{"compound": "Co at the Σ5 (210)[001] symmetric tilt grain boundary of Rh (fcc)", "system": "substituting for Rh, 3.1 solute atoms per nm²", "method": "r2SCAN meta-GGA", "minimum Co-Rh internuclear distance [Å]": 2.31, "Bader charge of the Co solute [e]": 0.44, "Δδn (normal expansion, relative to clean GB) [Å]": -0.10, "magnetic moment of the Co impurity [Bohr magnetons]": 2.13}